Calculated properties

a-In-Ga-Zn-O (In:Ga:Zn = 2:1:1) containing an H_i defect was studied in DD-PBE0 (remark: a learned potential made the glass; not checked against measurements; in r2SCAN it would probably ionise first at some sites), where its site-to-site standard deviation of the lowest H hopping barrier, metal-to-metal hops, q = -1 equals 0.30 eV.
an O vacancy holding two H in amorphous In-Zn oxide (In:Zn = 1:2) was studied in r2SCAN meta-GGA (remark: a learned potential made the glass; not checked against measurements), where its site-to-site standard deviation of the lowest H hopping barrier, metal-to-metal hops, q = 0 equals 0.35 eV.
Within r2SCAN meta-GGA, interstitial H in amorphous InGaZnO4 (cooled at 3 K/ps) (remark: a learned potential made the glass; not checked against measurements; in r2SCAN it would probably ionise first at some sites) is found to have a site-to-site standard deviation of the lowest H hopping barrier, metal-to-metal hops, q = -1 of 0.36 eV.
one H sitting in an O vacancy of amorphous Ga-Zn oxide having Ga:Zn = 1:5 was studied in DD-PBE0 (remark: a learned potential made the glass; not checked against measurements), where its site-to-site standard deviation of the minimum single-hop barrier from metal-bound H to a hydroxyl, q = +1 equals 0.25 eV and its site-to-site standard deviation of the lowest H hopping barrier, metal-to-metal hops, q = +1 equals 0.63 eV.
Within HSE06 hybrid DFT, interstitial H in amorphous In-Ga-Zn oxide (In:Ga:Zn = 5:1:3) (remark: a learned potential made the glass; not checked against measurements; only 4 of 24 sites gave a value; in r2SCAN it would probably ionise first at some sites; a larger cell would probably lower r2SCAN's barrier at most sites) is found to have a site-to-site standard deviation of the minimum single-hop barrier from metal-bound H to a hydroxyl, q = -1 of 0.14 eV.
Within DD-PBE0, a-In-Ga-Zn-O (In:Ga:Zn = 3:1:2) containing an H_i defect (remark: a learned potential made the glass; not checked against measurements; only 8 of 28 sites gave a value; in r2SCAN it would probably ionise first at some sites; a larger cell would probably lower r2SCAN's barrier at most sites) is found to have a site-to-site standard deviation of the minimum single-hop barrier from metal-bound H to a hydroxyl, q = -1 of 0.45 eV.
Within HISS, O vacancy in amorphous Ga–Zn–O with a cation ratio Ga:Zn of 1:2 (remark: a learned potential made the glass; not checked against measurements) is found to have a standard deviation over sites of the lowest single-hop vacancy migration barrier, charge +2 of 0.40 eV.
H interstitial in amorphous In-Ga-O (In:Ga = 1:2) was studied in HSE06 hybrid DFT (remark: a learned potential made the glass; not checked against measurements), where its σ_sites of the minimum single-hop proton hopping barrier to another O, q = +1 equals 0.35 eV.
Within HSE06 hybrid DFT, an O vacancy holding one H in amorphous In-Ga oxide (In:Ga = 3:1) (remark: a learned potential made the glass; not checked against measurements; in r2SCAN it would probably ionise first at some sites) is found to have a site-to-site standard deviation of the minimum single-hop barrier from metal-bound H to a hydroxyl, q = +1 of 0.36 eV and a site-to-site standard deviation of the lowest H hopping barrier, metal-to-metal hops, q = +1 of 0.54 eV.
Within r2SCAN meta-GGA, an O vacancy in amorphous In-Ga-Zn oxide (In:Ga:Zn = 1:3:2) (remark: a learned potential made the glass; not checked against measurements) is found to have a standard deviation over sites of the lowest single-hop vacancy migration barrier, charge +2 of 0.34 eV.
the V_O-2H complex in a-InGaZnO with In:Ga:Zn = 1:3:6 was studied in HSE06 (relaxed in HSE06) (remark: a learned potential made the glass; not checked against measurements; a larger cell would probably lower r2SCAN's barrier at some sites), where its σ over sites of the lowest single-step E_a (2 M–H → H₂, q = 0) equals 0.48 eV.
Within HSE06 hybrid DFT, interstitial H in amorphous In-Ga-Zn oxide (In:Ga:Zn = 1:1:4) (remark: a learned potential made the glass; not checked against measurements; in r2SCAN it would probably ionise first at some sites) is found to have a site-to-site standard deviation of the lowest H hopping barrier, metal-to-metal hops, q = -1 of 0.30 eV.
Within HSE06 (relaxed in HSE06), a-In-Ga-Zn-O (In:Ga:Zn = 10:1:1) containing an H_i defect (remark: a learned potential made the glass; not checked against measurements) is found to have a σ_sites of the minimum single-hop proton hopping barrier to another O, q = +1 of 0.25 eV.
Within DD-PBE0, the V_O-2H complex in a-InGaZnO with In:Ga:Zn = 5:1:6 (remark: a learned potential made the glass; not checked against measurements) is found to have a site-to-site standard deviation of the lowest H hopping barrier, metal-to-metal hops, q = 0 of 0.49 eV.
H interstitial in amorphous In-Ga-O (In:Ga = 1:5) was studied in HISS (remark: a learned potential made the glass; not checked against measurements; in r2SCAN it would probably ionise first at some sites), where its site-to-site standard deviation of the lowest H hopping barrier, metal-to-metal hops, q = -1 equals 0.35 eV.
Within HSE06 hybrid DFT, one H atom captured by and sitting in an O vacancy of amorphous In₂O₃ (remark: a learned potential made the glass; not checked against measurements; in r2SCAN it would probably ionise first at some sites) is found to have a site-to-site standard deviation of the minimum single-hop barrier from metal-bound H to a hydroxyl, q = +1 of 0.28 eV.